Computed values

Crystal, Space group, Functional, Remark, Calculated difference between the minimum direct gap and the fundamental gap with the TASK functional [eV]
monoclinic Ho4CdS7, "Cm, monoclinic", TASK, 4f levels left out, 0.38
MgIn2S4, Fd-3m, TASK, -, 0.00
tetragonal ZnGa2S4, "P-42m, tetragonal", TASK, -, 0.00
Mg2Ga2Te5, P-3m1, TASK, -, 0.00
Sr2Ag2ZrS5, C2/m, TASK, -, 0.27
tetragonal Sr4Al6MoO16, "I-4m2, tetragonal", TASK, -, 0.00
trigonal InSiO3, "P-31m, trigonal", TASK, -, 0.00
orthorhombic AgAsO2, "Pbca, orthorhombic", TASK, -, 0.02
wurtzite BeSe, -, TASK, -, 0.94
Rb2W2O7, P21/c, TASK, -, 0.52
trigonal InSiS3, "P-31m, trigonal", TASK, -, 0.42
calcite-type GaBO3, "R-3c, rhombohedral", TASK, -, 0.02
orthorhombic SrCaMgP2, "Cmc2_1, orthorhombic", TASK, -, 0.22
trigonal Mg2Ga2SeS4, "P-3m1, trigonal", TASK, -, 0.00
rhombohedral Ca3Si9B36C, "R3m, rhombohedral", TASK, -, 0.26
monoclinic Cu2Al2TeS3, "C2, monoclinic", TASK, -, 0.00
chalcopyrite MgSnAs2, "I-42d, tetragonal", TASK, -, 0.00
orthorhombic K3AuGe4, "Pmmn, orthorhombic", TASK, -, 0.13
orthorhombic Sc2TiO5, "Cmc2_1, orthorhombic", TASK, -, 0.03
orthorhombic Mg2VN3, "Cmc2_1, orthorhombic", TASK, -, 0.32
In2GeTe, I-42d, TASK, -, 0.00
trigonal GaGeO3, "P-31m, trigonal", TASK, -, 0.00
rhombohedral BaSn2P2, "R-3m, rhombohedral", TASK, -, 0.00
orthorhombic La4Ga6O15, "Ima2, orthorhombic", TASK, -, 0.00